amorphous TiO2 with 4.1 OH per nm², Mo(CO)6 adsorbed, 1.46 nm² cell / r²SCAN+rVV10 (remark: one patch of a glass that a learned potential made) / d(O_ads–Ti_surf), shortest: 3.14 Å / Bader net charge of the adsorbate: -0.02 e
TiN(100) (clean surface), RuO4 adsorbed on a full inhibitor layer of pyrrole (bound by pyrrole → C4H4N* + ½ H2; 3.9 per nm²), 1.78 nm² cell / r²SCAN+rVV10 (remark: the inhibitors move aside, over an unknown barrier) / d(O_ads–Ti_surf), shortest: 1.75 Å / precursor Ru height relative to the top of the undisturbed layer (highest heavy atom): -1.4 Å / Bader net charge of the adsorbate: -1.81 e
pristine C54-TiSi2(001), tricarbonyl(trimethylenemethane)ruthenium adsorbed on a full inhibitor layer of pyridine (bound by pyridine → C5H4N* + H*; 3.8 per nm²), less one molecule per cell,, 1.57 nm² cell / r²SCAN+rVV10 (remark: the slab has a lower form) / d(O_ads–Ti_surf), shortest: 3.29 Å / precursor Ru height relative to the top of the undisturbed layer (highest heavy atom): 1.5 Å / Bader net charge of the adsorbate: -0.05 e